HSE06-D3(BJ)//r2SCAN+rVV10 run on a-Si3N4 surface at coverages of 4.3 nm⁻² for NH2 and 4.3 nm⁻² for NH, etch step (*N)2(*NH)Si(OH) + H2O(g) → (*N)2Si(OH)2···*NH2 (H2O adding across the Si-N back bond (to *NH)), Si bound before reaction to one O (1.64 Å) and three N (1.71, 1.79 and 1.86 Å), 1.16 nm² in-plane cell (remark: one patch of a glass that a learned potential made; one site of one small amorphous model; the surface is metastable, as it has a lower form) finished: calculated Eg of the thin slab before reaction, surface states included = 4.48 eV, vacuum-referenced highest occupied eigenvalue of the slab prior to the step = -5.36 eV, energy of the lowest unoccupied state of the initial slab, referenced to vacuum = -0.88 eV
r2SCAN+rVV10 run on H/Ge(100)-(2×1) with H-Ge-Ge-H dimers, etch step (*Ge)2GeH2 → the surface without it + GeH2(g) (GeH2 leaving; once the site has reacted with 1 H2), 1.28 nm² slab model (remark: its k-points omit Γ, so the gap may be too wide) finished: calculated Eg of the thin slab before reaction, surface states included = 1.48 eV, calculated Eg (thin slab with surface states, after the step, any gaseous product desorbed) = 0.47 eV
HSE06-D3(BJ)//r2SCAN+rVV10 run on α-cristobalite SiO2(101) with 4.9 single silanols per nm², reaction O-SiH2(NHtBu)* + MeOH → O-SiH2(OMe)* + tBuNH2 (co-reactant's ligand exchange; following O-H* + SiH2(NHtBu)2 → O-SiH2(NHtBu)* + tBuNH2; the grafted Si is bonded to one O of the surface), 1.63 nm² cell finished: calculated thin-slab Eg including surface states prior to reaction = 6.12 eV, position of the slab's highest filled level on the vacuum scale prior to the reaction step = -7.12 eV, E_LUMO of the slab vs. vacuum (before the step) = -1.00 eV, calculated thin-slab Eg including surface states after reaction and desorption of any gaseous byproduct = 7.63 eV, vacuum-aligned highest occupied eigenvalue of the slab in the final state without any gas-phase product = -8.52 eV, E_LUMO of the reacted slab vs. vacuum (any gas-phase product removed) = -0.89 eV
HSE06-D3(BJ)//r2SCAN+rVV10 run on hydrogen-terminated silicon (111) with one Si-H bond per top-layer atom, etch step (*Si)3Si(OH) + H2O(g) + NH3(g) → (*Si)2Si(OH)2 + *SiH + NH3(g) (H2O breaking the Si-Si back bond, with NH3 as the proton's relay), 1.15 nm² slab model (remark: its k-points omit Γ, so the gap may be too wide) finished: calculated Eg of the thin slab before reaction, surface states included = 1.84 eV, vacuum-referenced highest occupied eigenvalue of the slab prior to the step = -5.22 eV, energy of the lowest unoccupied state of the initial slab, referenced to vacuum = -3.37 eV, calculated Eg (thin slab with surface states, after the step, any gaseous product desorbed) = 1.91 eV, vacuum-aligned highest occupied level of the product slab, free of gaseous products = -5.24 eV, slab LUMO energy vs. vacuum after reaction, with any gas-phase product removed = -3.33 eV
HSE06-D3(BJ)//r2SCAN+rVV10 run on H-covered AlN(0001)-2×2 with N adatoms, reaction B(C2H5)3(g) + H* → B(C2H5)2* + C2H6(g) (exchange with a surface group; the molecule's C atom bonds to the surface group's H atom, and the rest of the molecule stays on the surface) at a surface N adatom, lateral cell size 1.00 nm² (remark: its k-points omit Γ, so the gap may be too wide) finished: calculated thin-slab Eg including surface states prior to reaction = 5.10 eV, position of the slab's highest filled level on the vacuum scale prior to the reaction step = -6.87 eV, E_LUMO of the slab vs. vacuum (before the step) = -1.77 eV, calculated thin-slab Eg including surface states after reaction and desorption of any gaseous byproduct = 4.54 eV, vacuum-aligned highest occupied eigenvalue of the slab in the final state without any gas-phase product = -6.37 eV, E_LUMO of the reacted slab vs. vacuum (any gas-phase product removed) = -1.82 eV
HSE06-D3(BJ)//r2SCAN+rVV10 run on Si0.5Ge0.5(100) with each Si–Ge dimer capped by OH at Si and H at Ge, alternating sides along the row, etch step (*Ge)2(*GeH)Si(OH) + H2O(g) → (*Ge)2Si(OH)2 + *GeH2 (H2O breaking the Si-Ge dimer bond), reacting Si: initial d(Si-O) = 1.66 Å, d(Si-Ge) = 2.39, 2.39, 2.46 Å, 2.46 Å bond broken, 1.22 nm² supercell (remark: its k-points omit Γ, so the gap may be too wide; one random arrangement of the alloy) finished: calculated Eg of the thin slab before reaction, surface states included = 1.89 eV, vacuum-referenced highest occupied eigenvalue of the slab prior to the step = -4.99 eV, energy of the lowest unoccupied state of the initial slab, referenced to vacuum = -3.10 eV, calculated HOMO–LUMO gap of the thin slab at the transition state, including surface states = 1.90 eV, calculated thin-slab energy gap with the products still on the surface, taking surface states into account = 1.91 eV